{"compound": "amorphous oxide with a metal composition of In:Ga:Zn = 1:1:4", "system": "O atom (bonded to 1 In and 3 Zn at 1.95 to 2.27 Å), defect-free, quenched sample 1", "method": "LAK on r2SCAN geometries", "remark": "such values missed their lab check; a learned potential made the glass", "electric quadrupole coupling constant C_Q of the O-17 nucleus [MHz]": -1.88}